DFT results

aqueous oxidation of the Ge-Ge bond of Ge(OGeH3)2(GeH3)-GeH3 (a cluster model of germanium under its native oxide) by HO2⁻, 3 extra explicit H2O, [etchant] = 1 M, multistep oxidation pathway
functional: ωB97M-V/SMD//B3LYP-D4
remark: this method missed its lab check; the vibrations don't confirm a saddle
electronic energy of the first transition state relative to the separated reactants (Ge-O forms): -32.8 kJ/mol

the aqueous cleavage of the Si-H bond of Si(SiH3)F2-H (a cluster model of silicon) by OH⁻ with N(CH3)4⁺, 3 further explicit waters, etchant at 1 mol/L, its parts already together, associative path
functional: ωB97M-V/SMD//B3LYP-D4
remark: this method missed its lab check; no saddle was found, so a constrained structure stands in for it
electronic energy of the first transition state relative to the separated reactants (Si-O forms and H transfer): -24.8 kJ/mol
electronic energy of the second transition state relative to the separated reactants (Si-H breaks): -51.0 kJ/mol